{"compound": "AlP (F-43m) with Zn replacing 1.56% of the Al atoms (3.8×10²⁰ cm⁻³)", "system": "periodic charge-neutral doping, pristine r2SCAN lattice constants, SOC not included", "method": "TASK on r²SCAN geometries", "remark": "the same calculation in HSE06 missed its lab check", "theoretical change in the band gap (undoped host with as many holes in jellium) [eV]": 0.015, "optical effective mass (undoped host with as many holes in jellium) [m_e]": 0.619, "unscreened plasma energy (undoped host with as many holes in jellium) [eV]": 0.920}
{"compound": "P63mc phase of ZnO incorporating 1.2×10²¹ Bi atoms per cm³ in place of 2.78% of its Zn atoms", "system": "periodic charge-neutral doping, pristine r2SCAN lattice constants, SOC not included", "method": "TASK on r²SCAN geometries", "remark": "the same calculation in HSE06 missed its lab check", "theoretical change in the band gap (undoped host with as many electrons in jellium) [eV]": -0.068, "rise of the absorption edge (undoped host with as many electrons in jellium) [eV]": 1.225, "optical effective mass (undoped host with as many electrons in jellium) [m_e]": 0.458, "unscreened plasma energy (undoped host with as many electrons in jellium) [eV]": 1.88}
{"compound": "MgZnO2 (Pmc21) with In replacing 6.25% of the Mg atoms, i.e. 1.3×10²¹ In atoms per cm³", "system": "ordered alloy phase, periodic dopants in the neutral charge state, undoped r2SCAN lattice vectors, spin-orbit effects omitted", "method": "LAK on r²SCAN geometries", "remark": "the same calculation in HSE06 missed its lab check", "theoretical change in the band gap (undoped host with as many electrons in jellium) [eV]": -0.011, "rise of the absorption edge (undoped host with as many electrons in jellium) [eV]": 1.085, "optical effective mass (undoped host with as many electrons in jellium) [m_e]": 0.504, "unscreened plasma energy (undoped host with as many electrons in jellium) [eV]": 1.90}
{"compound": "In2O3:Se (Ia-3, [Se] = 9.5×10²⁰ cm⁻³, 3.12% of In sites)", "system": "neutral impurity under periodic boundary conditions, site surrounded by 6 O, site-symmetry group 1, cell held at the undoped r2SCAN lattice, without spin-orbit coupling", "method": "TASK on r²SCAN geometries", "remark": "the same calculation in HSE06 missed its lab check; another form is close in energy, and other methods may prefer it", "theoretical change in the band gap (undoped host with as many electrons in jellium) [eV]": -0.053, "rise of the absorption edge (undoped host with as many electrons in jellium) [eV]": 1.084, "optical effective mass (undoped host with as many electrons in jellium) [m_e]": 0.395, "unscreened plasma energy (undoped host with as many electrons in jellium) [eV]": 1.83}
{"compound": "Cl-substituted cubic SrTiO3 (Pm-3m) ([Cl] = 2.1×10²¹ cm⁻³, 4.17% of O sites)", "system": "periodic charge-neutral doping, pristine r2SCAN lattice constants, SOC not included", "method": "LAK on r²SCAN geometries", "remark": "the same calculation in HSE06 missed its lab check; forms that distort the whole host were lower", "theoretical change in the band gap (undoped host with as many electrons in jellium) [eV]": 0.181, "optical effective mass (undoped host with as many electrons in jellium) [m_e]": 0.824, "unscreened plasma energy (undoped host with as many electrons in jellium) [eV]": 1.87}
{"compound": "BAs (F-43m) with Ge replacing 1.56% of the B atoms (5.7×10²⁰ cm⁻³)", "system": "periodic charge-neutral doping, pristine r2SCAN lattice constants, SOC not included", "method": "r2SCAN", "remark": "the same calculation in HSE06 missed its lab check", "theoretical change in the band gap (undoped host with as many electrons in jellium) [eV]": -0.005, "optical effective mass (undoped host with as many electrons in jellium) [m_e]": 0.330, "unscreened plasma energy (undoped host with as many electrons in jellium) [eV]": 1.55}
{"compound": "Si:Zn (Fd-3m, 3.12 at.% substitutional, N_Zn = 1.5×10²¹ cm⁻³)", "system": "periodic charge-neutral doping, pristine r2SCAN lattice constants, SOC not included", "method": "r2SCAN", "remark": "the same calculation in HSE06 missed its lab check", "theoretical change in the band gap (undoped host with as many holes in jellium) [eV]": 0.063, "optical effective mass (undoped host with as many holes in jellium) [m_e]": 0.438, "unscreened plasma energy (undoped host with as many holes in jellium) [eV]": 3.12}
{"compound": "bulk BAs (F-43m) in which Zn substitutes for 6.25% of the B (N_Zn = 2.3×10²¹ cm⁻³)", "system": "periodic charge-neutral doping, pristine r2SCAN lattice constants, SOC not included", "method": "HSE06 on r²SCAN geometries", "remark": "this method missed its lab check", "theoretical change in the band gap (undoped host with as many holes in jellium) [eV]": -0.035, "optical effective mass (undoped host with as many holes in jellium) [m_e]": 0.374, "unscreened plasma energy (undoped host with as many holes in jellium) [eV]": 2.90}
{"compound": "AlSb (F-43m) with Ge replacing 1.56% of the Sb atoms (2.7×10²⁰ cm⁻³)", "system": "regular array of uncharged dopant atoms, r2SCAN+rVV10-optimized cell of the undoped host, spin-orbit effects omitted", "method": "r2SCAN", "remark": "the same calculation in HSE06 missed its lab check", "theoretical change in the band gap (undoped host with as many holes in jellium) [eV]": 0.009, "optical effective mass (undoped host with as many holes in jellium) [m_e]": 0.401, "unscreened plasma energy (undoped host with as many holes in jellium) [eV]": 0.959}
{"compound": "BP (F-43m) with C on 1.56% of the B sites (6.7×10²⁰ cm⁻³)", "system": "periodic array of neutral dopants, at the undoped r2SCAN lattice, no spin-orbit coupling", "method": "LAK on r²SCAN geometries", "remark": "the same calculation in HSE06 missed its lab check", "theoretical change in the band gap (undoped host with as many electrons in jellium) [eV]": -0.005, "optical effective mass (undoped host with as many electrons in jellium) [m_e]": 0.378, "unscreened plasma energy (undoped host with as many electrons in jellium) [eV]": 1.56}
{"compound": "CdTe (F-43m) with I replacing 3.12% of the Te atoms (4.5×10²⁰ cm⁻³)", "system": "regular array of uncharged dopant atoms, r2SCAN+rVV10-optimized cell of the undoped host, spin-orbit effects omitted", "method": "TASK on r²SCAN geometries", "remark": "the same calculation in HSE06 missed its lab check", "theoretical change in the band gap (undoped host with as many electrons in jellium) [eV]": -0.032}
{"compound": "SnO2 (space group P42/mnm) with 1.04% of the O atoms replaced by Br (5.7×10²⁰ cm⁻³)", "system": "neutral dopant superlattice, r2SCAN cell parameters of the undoped host, mm2 (C2v) symmetry at the dopant, SOC excluded", "method": "LAK on r²SCAN geometries", "remark": "the same calculation in HSE06 missed its lab check; another form is close in energy, and other methods may prefer it", "theoretical change in the band gap (undoped host with as many electrons in jellium) [eV]": -0.001, "rise of the absorption edge (undoped host with as many electrons in jellium) [eV]": 0.991, "optical effective mass (undoped host with as many electrons in jellium) [m_e]": 0.350, "unscreened plasma energy (undoped host with as many electrons in jellium) [eV]": 1.50}